Calculated properties

[BLYP] trigonal barium metatantalate (P-31m, #162): lowest optical phonon frequency at Γ (imaginary shown as negative) = -31.48 cm⁻¹
[DFT-PBEsol] RuCu3 (I4/mmm): lowest optical phonon frequency at Γ (imaginary shown as negative) = 158.1 cm⁻¹, phonon-limited basal-plane resistivity at 300 K = 27.08 uOhm cm, ρph(300 K) along c = 20.79 uOhm cm, electron-phonon mass enhancement parameter λ = 0.188, electronic mean free path ℓ at 300 K = 5.428 nm